DFT results

| Crystal | Symmetry | Functional | Result | observed |
|---|---|---|---|---|
| NiMnIn2O6 | R3 | r²SCAN+U | density 6.68 g/cm3 | - |
| beta-lithium phosphate | - | r²SCAN | density 2.51 g/cm3; E_hull (compound itself excluded from the hull) -151 meV/atom; atomization energy per atom 5.02 eV/atom | density = 2.46 g/cm³ (lithiophosphate, measured specific gravity) |
| Ca2H2Br | P-3m1 | r²SCAN+rVV10 | density 2.96 g/cm3; E_hull (compound itself excluded from the hull) 1 meV/atom; atomization energy per atom 3.26 eV/atom; DOS at E_F 0.24 per eV per atom | - |
| BeAlWN3 | P3m1 | r²SCAN | density 7.75 g/cm3; E_hull (compound itself excluded from the hull) 55 meV/atom; atomization energy per atom 6.05 eV/atom | - |